interstitial H near the interface of nitrided SiO2 on 4H-SiC(11-20) (3.8 Å into the amorphous SiO2 from interface 2, bonded to 1 N at charge +1, bonded to 1 Si at charge -1) was studied in hybrid DFT (HSE06) (remark: one site in one model; its depth differs with its charge; this method missed its lab check), where its transition level above valence band of 4H-SiC (+1/-1) equals 2.47 eV, its transition level below conduction band of 4H-SiC (+1/-1) equals 0.66 eV, its transition level above valence band of amorphous SiO2 (+1/-1) equals 5.05 eV and its transition level below conduction band of amorphous SiO2 (+1/-1) equals 2.42 eV.